Simulation summary

## TlGaSeTe (space group P3m1)
LDA results
remark: doubtful: it includes the strain energy of another functional's geometry
energy of formation: -0.21 eV/atom

## NbN (space group P63mc)
PET-MAD-S 1.6 (machine-learned potential) results
energy of formation: -0.92 eV/atom
experiment: NbN (phase not stated): formation enthalpy -59 kcal/mol (298 K)

## InAu (space group Pm-3m)
rSCAN results
remark: doubtful: it includes the strain energy of another functional's geometry
energy of formation: -0.10 eV/atom
experiment: InAu (phase not stated): formation enthalpy -10.8 kcal/mol, or -0.234 eV/atom (298.15 K)

## Al2ScLaO6 (space group P4/mmm)
GGA-PBEsol results
remark: doubtful: it includes the strain energy of another functional's geometry
energy of formation: -3.13 eV/atom